{"compound": "monoclinic Ge2In3N8YZn2", "space_group": "C2", "method": "PBEsol", "harmonic mean of the directional hole effective masses [m0]": 0.363, "50th-percentile optical transition energy [eV]": 5.495, "ΔH_mix relative to ZnY2GeN4 (I-42m) and ZnIn2GeN4 (I-42m) [meV per atom]": -4.96}
{"compound": "monoclinic magnesium cadmium zinc selenide Mg2CdZnSe4", "space_group": "Cm", "method": "LDA", "harmonic mean of the directional hole effective masses [m0]": 0.351}